compound	system	theory	remark	Bader charge of the reacting Si atom at the transition state [e]	Bader charge of the reacting H atom at the transition state [e]
amorphous SiO$_2$ surface with an OH density of 4.1 nm⁻²	reaction MeSO3H → O3SMe* + H* (by O-H scission, opening one of the surface's Si-O bonds; MeSO3H = methanesulfonic acid), cell footprint 1.45 nm²	r2SCAN+rVV10	one patch of a glass that a learned potential made; the slab has a lower form	3.34	0.65